Calculated properties

Q: What does r²SCAN on r²SCAN+rVV10 geometries give for a Cl atom (in Cl3MoO; bonded to Mo) of reacted MoOCl4 (split into Cl3MoO (on Al and Ru) and Cl (on Al and Ru)) on clean RuAl(110) surface (coverage 1.00 per nm²) (remark: other products may be lower)?
A: The initial-state Bader charge of Cl (no core hole) is -0.53 e, the QTAIM charge of Cl in the presence of the core hole, including the hole's charge is 0.03 e and the increase in the adsorbate's Bader electron population with the core hole (an overestimate of the charge transfer) is 0.81.

Task: estimate the DFT-PBEsol result for the band of the scissor of GeH2 bonded to two Si (one mode per cell) at the reacting site before the step Cl* + H* → HCl(g) (with one atom from each of two neighbouring top atoms that aren't dimerised (SiH-Cl and GeH-H); each site atom also has an outer H) on (001) face of silicon (2×1 structure, rest of the surface covered with H) (2.4 nm² cell).
Answer: harmonic vibrational wavenumber ν̃ 796 cm⁻¹

Task: estimate the optB88-vdW//r²SCAN+rVV10 result for the reaction HfCl4 → HfCl3* + Cl* (opening one of the surface's Si-O bonds) on α-cristobalite SiO₂(101) slab with 4.9 Si-H terminations per nm² of surface (1.63 nm² cell) (remark: r2SCAN+rVV10 missed its lab check on barriers).
Answer: activation barrier from the adsorbed state 1.53 eV and transition-state level, with the zero of energy at the separated reactants 1.02 eV

Task: estimate the HSE06 on r²SCAN geometries result for an O atom (bonded to 1 Ga and 2 Zn at 1.81 to 1.91 Å) in underdense amorphous InGaZnO₄ of density 4.75 g/cm³ (defect-free, quenched sample 7) (remark: such values missed their lab check; a learned potential made the glass).
Answer: ¹⁷O NMR quadrupolar coupling parameter C_Q 5.76 MHz